Calculated properties

F at the Cu(111)/Ta-terminated rock-salt TaN(111) coincidence interface, ground-state solute site, one solute per 0.72 nm² of interface, lattice-matched at 13:9 surface cells with a 13.9° twist, TaN strained by -2.3% and -2.3% | r2SCAN (remark: an idealized interface, with no sites tried inside the TaN; the partner has distorted) | nearest Ta neighbor distance of the F solute: 2.12 Å | nearest Cu neighbor distance of the F solute: 2.26 Å | nearest N neighbor distance of the F solute: 2.48 Å | q_Bader of the F solute: -0.83 e | V_Voronoi of the F solute: 10.7 Å3